orthorhombic Au2Cu3Mn in Fddd; r2SCAN meta-GGA; largest sphere-integrated spin magnetic moment 4.10 μ_B
tetragonal CrRu4Ti3 in P4/mmm; r2SCAN meta-GGA; largest sphere-integrated spin magnetic moment 2.56 μ_B